Compound	Symmetry	Case	Functional	Remark	Result
reaction Ru(Cp)* + H* → Ru* + CpH* on Ru(10-15)	-	-	harmonic transition-state theory on rev-vdW-DF2	this method missed its lab check on barriers; an adsorbate's ring lies on the surface, and has nearly left its metal; the saddle is only one stage's, and another may be higher; the barrier may be far too high, as the path may not begin at the reactant's lowest pose; DFT didn't follow the whole path	log10 of the forward rate coefficient in s⁻¹ per surface site at 200 °C, for unit coverages of the reactants -3.9; log10 of the forward rate coefficient in s⁻¹ per surface site at 300 °C, for unit coverages of the reactants -1.0; log10 of the forward rate coefficient in s⁻¹ per surface site at 400 °C, for unit coverages of the reactants 1.1
the reaction SiH2I2* → SiHI2* + H* on Si-terminated TaSi2(10-12) precovered with 7.9 CH3 per nm²	-	1.53 nm² cell	RPBE//rev-vdW-DF2	the layer has a lower arrangement that the search missed; the surface itself rearranges; the saddle is mainly another motion than the bond's breaking	TS energy vs. gas-phase reactant 1.74 eV
glassy GeSe	-	one N2 molecule, deepest energy well in a single cell, centered 3.33 Å from the closest atom of the undisturbed matrix, with a closest contact of 3.27 Å between N and Ge	rev-vdW-DF2 on r²SCAN+rVV10 geometries	not checked against measurements; a learned potential made the glass	insertion energy (from the gas phase, negative when bound) -0.23 eV
gas-phase dissociative electron attachment e⁻ + Co(MeCp)H → Co(MeCp)⁻ + H	-	-	CCSD(T)//ωB97X-D3(BJ)	not checked against measurements	minimum energy thermochemically required for the reaction at 0 K 2.17 eV
the reaction Rh(acac)(cod)* → Rh(cyclo[CCH2CH2CHCHCH2CH2CH])(acac)* + H* on Rh(211) precovered with 7.9 NH per nm²	-	1.78 nm² cell, acac: acetylacetonate, cod: 1,5-cyclooctadiene	rev-vdW-DF2	this method missed its lab check on clean surfaces' barriers; the surface itself rearranges; the layer rearranges into a higher form than its reference, and a lower one may exist; the clean surface was searched harder than the layer; it binds differently on the clean surface	ΔE_TS relative to the clean surface (gas-phase reference for both) 3.21 eV
V-doped InGaZnO4 (R3m, 11.1% of Ga sites substituted, 1.4×10²¹ cm⁻³)	-	Ga and Zn on separate crystal planes, periodically arranged neutral dopants, cell fixed to the undoped r2SCAN one, site point group m, spin-orbit interaction omitted	HSE06 on r²SCAN geometries	not checked against measurements; another form is close in energy, and other methods may prefer it	calculated centre of gravity of the majority-spin impurity band in the band gap above the top of the valence band 1.51 eV; calculated E_min − E_VBM for the majority-spin impurity band in the gap 1.48 eV; calculated top of the majority-spin in-gap impurity band relative to the VBM 1.53 eV; fractional occupancy f of the majority-spin impurity band within the gap 100 %; V contribution to the majority-spin impurity band in the band gap 76 %; contribution of the atoms neighboring V to the majority-spin in-gap impurity band 15 %
hydroxylated (-111) surface of monoclinic HfO2 with 2.3 terminal OH/nm² and 2.3 bridging OH/nm²	-	band of the C-C stretch of CH3 bonded to C (mixed with the rock of CH3 bonded to C; bend of CH bonded to two C and Ru; the lower in wavenumber of 2 such; one mode per cell) at the reacting site after the step O-H* + Ru(EtCp)(dmpd) → O-Ru(EtCp)* + Hdmpd (dmpd = 2,4-dimethylpentadienyl), 1.3 nm² supercell	r²SCAN+rVV10	such values missed their lab check in r2SCAN+rVV10; the product may have lower forms	harmonic vibrational frequency 993 cm-1; harmonic vibrational frequency upon H-to-D isotopic substitution 770 cm-1
polar orthorhombic (Pca21) ZrO2 with Er on 6.25% of the cation sites and compensating vacancies on 1.56% of the O sites	-	(111) film at 0% biaxial strain, one quasi-random Zr30Er2O63 cell, uniform polarization reversal through the tetragonal structure	r2SCAN	the same calculation in r2SCAN+rVV10 missed its lab check; real films switch at far lower fields	E_c,int from the path's maximum slope, forward direction 7.6 MV/cm; ideal coercive field from the steepest point of the switching energy profile, backward 6.0 MV/cm
AlN (aluminum nitride)	-	(H(i)–Ti(Al)) defect complex, charge -1, spin 1/2, about Cs symmetry, nucleus: Ti with 1 H at 1.73 Å and 4 N at 1.99 to 2.13 Å, part of the defect and with the most spin	r²SCAN on HSE06 geometries	-	integrated spin magnetization in the atom's Voronoi volume 0.814 electrons
amorphous indium gallium zinc oxide with an atomic ratio of In:Ga:Zn = 2:1:3	-	O atom (bonded to 1 In and 2 Ga at 1.83 to 2.23 Å), defect-free quenched configuration #4	LAK on r²SCAN geometries	such values missed their lab check; a learned potential made the glass	¹⁷O quadrupole coupling constant (C_Q) 3.60 MHz
oxidation of the Ge–Ge bond in the Ge model cluster GeH2(OH)-GeH3 by aqueous H2SO5	-	nonconcerted oxidation, 3 additional explicit H₂O, 1 M preformed etchant complex	B3LYP-D4/C-PCM	this method missed its lab check; B3LYP-D4 and ωB97M-V disagree, so the saddle may be misplaced; ωB97M-V's barriers for Ge and SiGe are far above those from measured etch rates	free energy rise between the two structures that determine the ωB97M-V barrier (25 °C) 79.0 kJ mol⁻¹
diamond cubic Si	Fd-3m	Zn on Si's site next to interstitial Cr, charge +1, spin 3/2, about C3v symmetry, nucleus: Cr with 1 Zn at 2.45 Å and 9 Si at 2.57 to 2.87 Å, part of the defect and with the most spin	PBEsol on HSE06 geometries	transition-metal guests' couplings missed their lab check; may be spin-contaminated; the orbital term is left out, and may be large	isotropic component of the chromium-53 hyperfine tensor 13.7 MHz; b(⁵³Cr) (hyperfine convention A∥ = a_iso + 2b) 2.48 MHz
pristine Ir(111)	-	band of the antisymmetric C-H stretch of CH3 bonded to N (the 3rd highest in wavenumber of 3 such; 3 modes per cell) at the reacting site after the step Hf(NMe2)4 → Hf(NMe2)3* + NMe2*, 1.0 nm² supercell	r²SCAN+rVV10	such values missed their lab check in r2SCAN+rVV10; the product may have lower forms	harmonic wavenumber of the lowest mode in the band 2947 cm-1; upper end of the band's harmonic frequency range 2981 cm-1
hexagonal lanthanum oxide	-	(Va(O)–Al(La)) defect complex, charge -1, spin 1/2, on the O site with 4 La at a mean 2.39 Å, about Cs symmetry, nucleus: La with 6 O at 2.35 to 2.86 Å, 3.83 Å from the atom with the most spin	PBEsol on HSE06 geometries	-	integrated spin magnetization in the atom's Voronoi volume 0.129 electrons
Ga2O3 (gallium oxide)	R-3c, #167	corundum prototype, [10-10] tensile test, uniaxial stress state	PBEsol	not checked against measurements	engineering tensile strain at peak stress 10 %
Ge(100)-(2×1) slab, one OH plus one H per dimer, every OH on the same row side, after Cl substitution of 2.3 OH per square nanometre	-	removal of one surface atom as GeCl2(g), surface unit cell of 1.28 nm²	rev-vdW-DF2//r²SCAN+rVV10	not checked against measurements; an upper bound	energy of removal at the most favourable site found, using surface ligands where any are needed 2.89 eV